formula & system & method & min. bond length (Pb-F) [Å] & greatest distance from Pb to a bonded F atom [Å] \\
\hline
[PbF₄]2− in water & SS-4 geometry, singlet spin state & B3LYP-D4/C-PCM with no outer waters & 2.257 & 2.413 \\